| compound | space group | method | net magnetization [T] | P(EF) [%] |
|---|---|---|---|---|
| orthorhombic Ca4 Ni5 P5 | Cmcm | DFT-r2SCAN | 0.008 | -17 |
| orthorhombic Ba3 Pd1 Sr1 | Pmn2₁ | r2SCAN+rVV10 | 0.014 | -12 |